Within r2SCAN+rVV10//rev-vdW-DF2, the reaction SiH3N(CH3)2* → N(CH3)2* + SiH3* on Si-terminated C54-TiSi2(111) precovered with 3.9 (Cp) per nm² (1.82 nm² cell) (remark: the same calculation in rev-vdW-DF2 missed its lab check on clean surfaces' barriers; the layer has a lower arrangement that the search missed; the surface itself rearranges; the layer rearranges into a higher form than its reference, and a lower one may exist; getting through the layer probably has a higher barrier; it binds differently on the clean surface; the clean surface's cell may differ in width; the clean surface's value is doubtful) is found to have a change in apparent activation energy relative to the clean surface, both measured from the gas phase of 1.39 eV.
the reaction HCOOH* + Cl* → HCOO* + HCl* on Ir(111) precovered with 7.8 Cl per nm² (1.03 nm² cell) was studied in rev-vdW-DF2 (remark: this method missed its lab check on clean surfaces' barriers; the search may have missed a lower arrangement of the layer), where its E_act vs. separately adsorbed reactants equals 0.67 eV and its E_a of the reverse step, with the products adsorbed apart as the reference equals 0.53 eV.
Within r2SCAN ΔSCF, F on O's site next to Ge on Y's site in cubic Y2O3 (Ia-3) (charge +2, on the Y site with 6 O at 2.25 to 2.33 Å, atom: Ge with 4 O at 1.80 to 1.83 Å, part of the defect) (remark: such values missed their lab check) is found to have a Ge 2p core-level shift with respect to Ge_Y in the +1 charge state of 0.27 eV, an initial-state contribution to the Ge 2p core-level shift relative to substitutional Ge on the Y site in charge state +1 of 0.25 eV and a final-state contribution to the Ge 2p core-level shift relative to Ge on the Y site in charge state +1 of 0.02 eV.
Within harmonic transition-state theory on r2SCAN+rVV10//rev-vdW-DF2, the reaction Ru(cod)(CO)3* + O* → Ru(CO)3* + cyclo[CH(O)CH2CH2CHCHCH2CH2CH]* on Ru(0001) precovered with 7.5 O per nm² (1.59 nm² cell, cod: 1,5-cyclooctadiene) (remark: the same calculation in rev-vdW-DF2 missed its lab check on clean surfaces' barriers; a ligand is bound by another atom than usual; the barrier may be far too high, as the path may not begin at the reactant's lowest pose; the path's real top is probably higher; only an estimate, as no saddle converged; may be too fast, as any rise to the separated fragments isn't counted) is found to have a base-10 logarithm of the per-site forward rate constant in s⁻¹ at 200 °C and unit coverages of -26.0, a base-10 logarithm of the per-site forward rate constant in s⁻¹ at 300 °C and unit coverages of -18.6 and a base-10 logarithm of the per-site forward rate constant in s⁻¹ at 400 °C and unit coverages of -13.5.
Within harmonic transition-state theory on r2SCAN+rVV10//rev-vdW-DF2, the conversion of adsorbed Hf(NH3)Br to adsorbed Hf(HBr)(NH2) on the Hf/N-terminated HfN(100) surface (remark: the same calculation in rev-vdW-DF2 missed its lab check on barriers; the path's real top is probably higher; only an estimate, as no saddle converged; a reactant or product has no intact minimum) is found to have a 200 °C forward rate constant, log10(k/s⁻¹) of -5.1, a 300 °C forward rate constant, log10(k/s⁻¹) of -2.0 and a 400 °C forward rate constant, log10(k/s⁻¹) of 0.2.
gaseous CH2CCHCHCHCCH (10 Pa in 100 Pa of N2) was studied in unimolecular rate theory on r2SCAN-D4//PBE0-D3(BJ) (remark: the same calculation in ωB97M-V missed its lab check on main-group rates; faster routes may be missing), where its log10 of an upper bound on the summed rates of all one-step unimolecular decomposition channels in s⁻¹ at 100 °C equals -28.4, its log10 of an upper bound on the summed rates of all one-step unimolecular decomposition channels in s⁻¹ at 200 °C equals -18.8, its log10 of an upper bound on the summed rates of all one-step unimolecular decomposition channels in s⁻¹ at 300 °C equals -12.5, its log10 of an upper bound on the summed rates of all one-step unimolecular decomposition channels in s⁻¹ at 400 °C equals -8.0 and its temperature at which the maximum estimate of the total one-step unimolecular dissociation rate reaches 0.01 s⁻¹ equals 605 °C.
Within r2SCAN molecular dynamics, one impact of a neutral 25 eV Ar atom on clean Si(100) (p(2×2), buckled dimers) (incident at 75° from the normal, on a line that passes 1.56 Å from Si at the top and 1.55 Å from Si 0.7 Å below the top, slab at 0 K, depths below the host's highest atom, negative above it) (remark: one trajectory, not a mean) is found to have a distance from the impinging particle to its closest neighbor after 180.9 fs of simulation time of 4.10 Å.
Within RPBE, a 2-atom Zn cluster on Rh(111) (unreacted with the surface) (remark: the same calculation in r2SCAN+rVV10 missed its lab check) is found to have a total energy difference, heaped or upright configuration minus flat-lying configuration of 0.93 eV.
Within RPBE on rescaled r2SCAN geometries, O trapped at a vacancy of B in ZrB2 (P6/mmm) (O next to 1 B, including the vacancy's formation, O taken from H2O with release of H2, removed B referred to the pure element) (remark: not checked against measurements) is found to have a solution energy E_sol excluding zero-point energy of 4.18 eV and a heat of solution with the ZPE correction calculated in r2SCAN of 3.98 eV.
The (Al_Hf + W_Hf) complex in HfZrO4 (Pc) (polar orthorhombic phase, Hf and Zr in alternate (001) planes, charge 0, spin 1/2, about C1 symmetry, nucleus: Hf with 7 O at 2.03 to 2.26 Å, 3.79 Å from the atom with the most spin) was studied in hybrid DFT (HSE06), where its net spin within the atom's Voronoi cell equals 0.003 electrons and its integrated d spin density inside the atomic PAW sphere equals 0.002 electrons.
Within DFT (r2SCAN), the Ru_Ti defect in rhombohedral BaTiO3 is found to have a QTAIM charge of the Ru atom with the defect in the +4 charge state of 2.43 e, a QTAIM charge of the Ru atom with the defect in the +3 charge state of 2.33 e, a QTAIM charge of the Ru atom with the defect in the +2 charge state of 2.21 e, a QTAIM charge of the Ru atom with the defect in the +1 charge state of 2.08 e, a QTAIM charge of the Ru atom with the defect in the 0 charge state of 1.84 e and a QTAIM charge of the Ru atom with the defect in the -1 charge state of 1.59 e.
Within r2SCAN+rVV10, an isolated HfO2(111) slab of 5 cation planes constructed from the rhombohedral R3 phase (indexed on a 5.1 × 5.1 × 5.1 Å cell, with 1 HF taken up on each face per 44 Å² cell, faces named by its polarization as cut) (remark: not checked against measurements; the film left that phase as it relaxed, and what it became depends on the search) is found to have an excess normal force per unit width per face along the 7.13 Å cell edge (positive in tension) of 1.96 N/m, a surface excess stress per side of the slab, at right angles to the 7.13 Å cell axis (negative if compressive) of 2.06 N/m and a magnitude of the excess shear force per unit length per face along the 7.13 Å cell edge of 1.07 N/m.
Within hybrid DFT (HSE06), the (As_Ga + Be_Ga) complex in cubic GaAs (charge 0, spin 1/2, about Cs symmetry, nucleus: Be with 4 As at 2.27 to 2.29 Å, part of the defect, 6.31 Å from the atom with the most spin) is found to have a smallest in absolute value of the three ⁹Be principal hyperfine couplings of 0.23 MHz, an intermediate-magnitude principal ⁹Be hyperfine value of -0.29 MHz and a principal hyperfine value of Be-9, largest in magnitude of 0.31 MHz.
The band of the Si-N stretch of NH2 bonded to Si (3 modes per cell) at the reacting site before the step N-H* + Hf(NMe2)4 → N-Hf(NMe2)3* + HNMe2 on amorphous Si3N4 with 4.3 NH2 and 4.3 NH per nm² (1.2 nm² cell) was studied in rev-vdW-DF2 (remark: such values missed their lab check in r2SCAN+rVV10; one small patch, and a learned potential made the glass), where its intensity-weighted band center in the harmonic approximation equals 802 cm^-1.
gaseous dmae (name: 2-dimethylaminoethoxyl radical) was studied in binary-encounter-Bethe (BEB) theory on G0W0 levels//ωB97X-D3(BJ) (remark: not checked against measurements), where its total electron-impact ionization cross section at 70 eV equals 15.6 Å², its total electron-impact ionization cross section at 100 eV equals 15.3 Å², its total electron-impact ionization cross section at 200 eV equals 12.4 Å², its total electron-impact ionization cross section at 500 eV equals 7.35 Å² and its total electron-impact ionization cross section at 1000 eV equals 4.47 Å².
Within DFT (r2SCAN), a Ga atom (bonded to 5 O; 3.28 Å from the defect) at an O vacancy (charge +2; the missing O was bonded to 1 In and 2 Ga; nearest metals Ga at 1.7 Å, Ga at 2.3 Å, In at 2.5 Å, Ga at 3.0 Å and Ga at 3.2 Å) in amorphous oxide of In and Ga in the atomic ratio 1:5 (remark: not checked against measurements; a learned potential made the glass; without the cell's charged background, about 0.2 eV higher per unit of positive charge; with the core hole its sign may differ) is found to have a Ga 1s XPS binding energy shift (initial-state approximation) referenced to the mean of all Ga sites in the defect-free film of 0.11 eV and an initial-state chemical shift of the Ga 1s XPS binding energy from the same atom's defect-free value of -0.05 eV.